DFT results

Formula; Symmetry; System; Theory; Remark; Result
orthorhombic ScZnVO₄; Imma; neutral antisite scandium on the vanadium sublattice (Sc_V), 28-site supercell; DFT (r2SCAN); -; "spin polarisation near the Fermi level 99.97 %; net spin moment of the cell 6 μB; largest spin moment on one atom 1.608 μB"
hexagonal elemental iron; P6/mmm; -; SCAN+rVV10; doubtful; spin polarisation near the Fermi level -33.20 %
cubic TaMn₄Zn; F4̄3m; neutral antisite zinc on the tantalum sublattice (Zn_Ta), 24-site supercell; hybrid DFT (HSE06); -; spin polarisation near the Fermi level -27.06 %
(110)-oriented tetragonal RhNiCu₄ surface; P4/mmm; 5.4 Å thin film; DFT (r2SCAN); -; "spin polarisation near the Fermi level -43.22 %; largest spin moment on one atom 0.907 μB"